Computed values

wurtzite GaN (P63mc), vacancy of N, charge 0, spin 1/2, about Cs symmetry, nucleus: Ga with 3 N at 1.95 to 2.00 Å, 3.16 Å from the atom with the most spin, mean of 2 alike by HSE → quadrupole coupling eQVzz/h of ⁶⁹Ga 25.1 MHz, field-gradient asymmetry η 0.41, net spin on the atom (in its Voronoi cell) 0.146 electrons, net s spin on the atom (in its PAW sphere) 0.036 electrons, net p spin on the atom (in its PAW sphere) 0.043 electrons, net d spin on the atom (in its PAW sphere) 0.009 electrons